Calculated properties

Compound	Symmetry	Case	Theory	Remark	Result
electron-induced dipolar dissociation of gaseous Ta(CF₃)Cl₄ into Cl⁻ and rearranged Ta(CF₃)Cl₃⁺	-	-	PBE0-D3(BJ)//ωB97X-D3(BJ)	not checked against measurements	thermochemical threshold energy at 0 K 7.04 eV
subsurface interstitial O under the ferromagnetic Ni(111) surface	-	2.1 O atoms/nm², most stable site up to 2.15 Å deep	r2SCAN+rVV10 on rescaled rev-vdW-DF2 geometries	the same calculation in rev-vdW-DF2 missed its lab check on pure metals	absorption energy (O taken from gaseous H2O minus H2, negative if exothermic) 2.43 eV; energy relative to O on the surface 2.55 eV
indium phosphide (InP)	F4̄3m	in compression along [100], other stresses relaxed	RPBE	-	true compressive stress (at 0.8% compressive strain) 0.43 GPa; true compressive stress (at 2% compressive strain) 1.06 GPa; true compressive stress (at 4% compressive strain) 2.02 GPa; true compressive stress (at 6% compressive strain) 2.85 GPa; true compressive stress (at 8% compressive strain) 3.62 GPa; true compressive stress (at 10% compressive strain) 4.27 GPa
hydroxylated α-Al2O3(0001), with 5.1 terminal OH and 5.1 bridging OH per nm²	-	band of the Al-O stretch of OH bonded to Al (mixed with the motion of the slab's own bonds; 7 modes per cell), 1.4 nm² cell	rev-vdW-DF2	such values missed their lab check in r2SCAN+rVV10	harmonic wavenumber (intensity-weighted mean) 847 cm-1
amorphous SiO2 with 4.1 OH per nm²	-	Mo(CO)6 adsorbed on a full inhibitor layer of 1,3-dimethylimidazol-2-ylidene (bound by IMe + H* → C5H9N2*; 0.7 per nm²), 1.45 nm² cell	transition-state theory on rev-vdW-DF2//r2SCAN+rVV10	not checked against measurements; one patch of a glass that a learned potential made; the slab has a lower form; with estimated vibrations	Arrhenius activation energy of molecular desorption (250 °C) 0.41 eV; log10 of the rate constant of molecular desorption in s⁻¹ (150 °C) 11.5; log10 of the rate constant of molecular desorption in s⁻¹ (250 °C) 12.5; log10 of the rate constant of molecular desorption in s⁻¹ (350 °C) 13.1
the reaction CH3N(CH2)CHCN(CH3)CH3* + O* → CH3N(CH)CHCN(CH3)CH3* + OH* on Co(0001)	-	-	r2SCAN+rVV10//rev-vdW-DF2	not checked against measurements	reaction energy (each species adsorbed separately) 0.03 eV
c-silicon	-	nitrogen interstitial paired with the carbon interstitial, charge 0, Cs symmetry, local vibrational mode: the 3rd highest of 6, shared by the defect's N and C	HSE06 at r2SCAN's lattice	-	harmonic wavenumber (64-site cell, one k-point) 749 cm-1
the reaction Al(C2H5)2Cl* → Al(C2H5)Cl* + C2H5* on Al/Co-terminated CoAl(110)	-	-	RPBE//rev-vdW-DF2	this method puts whole depositions too far uphill	reaction energy (each species adsorbed separately) -0.52 eV
0°-aligned BN/BN bilayer (bottom layer Ab, top layer Bc)	-	under a vertical pressure of 2 GPa, sites lettered from the bottom, anions in capitals	r2SCAN+rVV10	not checked against measurements	valence band maximum relative to the vacuum above (at K) -5.945 eV; share of the valence band maximum on layer 1 from the bottom 100 %; share of the valence band maximum on layer 2 from the bottom 0.00 %; conduction band minimum relative to the vacuum above (at M) -0.895 eV; share of the conduction band minimum on layer 1 from the bottom 36 %; share of the conduction band minimum on layer 2 from the bottom 64 %
MoN(PF₃)/β-Mo₂N(001) (mixed Mo/N termination)	-	-	r2SCAN+rVV10//rev-vdW-DF2	the same calculation in rev-vdW-DF2 missed its lab check	formation energy (against Mo(s), HF(g), PH3(g), NH3(g) and H2(g)) -1.79 eV
one Mg dopant at a first-layer Cu lattice site of the Cu(111) slab	-	-	RPBE on rescaled rev-vdW-DF2 geometries	the same calculation in rev-vdW-DF2 missed its lab check on pure metals	substitution energy (Mg taken from solid Mg, Cu returned to solid Cu) -0.45 eV; segregation energy (from the like site 4.1 Å deep, negative if this site is favored) -0.36 eV
beta-gallium oxide	C2/m	substitutional sulfur on the oxygen site, threefold (two octahedral Ga neighbors) O site, neutral	r2SCAN	-	distance from S to Ga (the nearest Ga) 2.18 Å; stretching force constant between S and Ga (the nearest Ga) 11.1 eV/Å²; distance from S to Ga (the 2nd to 3rd nearest Ga) 2.28 Å; stretching force constant between S and Ga (the 2nd to 3rd nearest Ga) 7.3 eV/Å²
gaseous Mo(CO)3(CNMe)⁺	-	doublet, cation of: tricarbonyl(methyl isocyanide)molybdenum	ωB97X-D3(BJ)	-	Hirshfeld charge on the Mo atom 0.56 e; least positive Hirshfeld charge on one carbonyl ligand 0.02 e; most positive Hirshfeld charge on one carbonyl ligand 0.10 e; Hirshfeld charge on the methyl isocyanide ligand 0.31 e; Hirshfeld spin population on the Mo atom 0.75; lowest Hirshfeld spin population on one carbonyl ligand 0.07
amorphous InGaZnO4 (cooled at 270 K/ps)	-	Ga atom (bonded to 4 O; 3.96 Å from the defect) at an O vacancy (charge 0; the missing O was bonded to 1 In and 2 Zn; nearest metals Zn at 1.4 Å, In at 1.7 Å, Zn at 1.8 Å, In at 3.2 Å and Zn at 3.5 Å)	r2SCAN	such values missed their lab check; a learned potential made the glass; the structure isn't a minimum in HSE06	quadrupole coupling C_Q of ⁷¹Ga 19.9 MHz; field-gradient asymmetry η 0.51
β-Si3N4(0001) with 6.0 NH2 and 6.0 NH per nm²	-	reaction N-H* + GaEt3 → N-GaEt2* + C2H6 (first ligand exchange), 1.50 nm² cell	rev-vdW-DF2//r2SCAN+rVV10	r2SCAN+rVV10 missed its lab check on barriers	activation barrier (from the adsorbed state) 1.29 eV; transition-state energy (relative to the separated reactants) 0.30 eV; reverse barrier (from the adsorbed products) 1.43 eV; overall barrier (largest rise from any state to a later one, desorption included) 1.29 eV
an isolated pair of neutral Te and Ba atoms	-	lowest electronic state found, relative to the separate atoms	scalar-relativistic LDA	not checked against measurements	interaction energy (0.8 Å apart) 787.5 eV; interaction energy (0.9 Å apart) 506.2 eV; interaction energy (1 Å apart) 330.8 eV; interaction energy (1.1 Å apart) 222.7 eV; interaction energy (1.2 Å apart) 153.9 eV; interaction energy (1.3 Å apart) 107.9 eV